First-principles data

1. α-cristobalite SiO2(101) with 4.9 Q³ silanols/nm², C atom (in a molecule with no bond to the surface; bonded to 3 H and C; one of 2 alike) of intact adsorbed SiMe3(NEt2), at a coverage of 0.61/nm²: r2SCAN ΔSCF on r2SCAN+rVV10 geometries (remark: its lab check passed, but had no case like this) carbon 1s ionisation energy referred to the adsorbate-free surface's vacuum level after calibration against a single measured line 290.20 eV